* amorphous In-Ga-Zn oxide (In:Ga:Zn = 1:4:1), In atom (neighbours O at 2.06, 2.07, 2.13, 2.18 and 2.21 Å; nearest metal Ga at 3.08 Å; 4.65 Å from the defect) at an O vacancy (charge +1; the missing O was bonded to 1 In and 3 Ga; nearest metals Ga at 1.8 Å, Ga at 2.1 Å, Ga at 2.5 Å, In at 2.5 Å and Ga at 3.2 Å): LAK on r2SCAN geometries (remark: not checked against measurements; a learned potential made the glass; the isotropic part lacks core polarization; this form is never the stable one in HSE06) isotropic hyperfine parameter a for In-115 84.0 MHz, ¹¹⁵In A-tensor principal value (smallest by absolute value) 82.0 MHz, second-strongest principal hyperfine coupling to the indium-115 nucleus 82.0 MHz, principal hyperfine parameter Aii of ¹¹⁵In (largest in magnitude) 87.0 MHz
* the gas-phase dissociative electron attachment e⁻ + GeH2(C2H4) → GeH(C2H4) + H⁻: CCSD(T)//ωB97X-D3(BJ) (remark: not checked against measurements) thermochemical threshold at 0 K 2.21 eV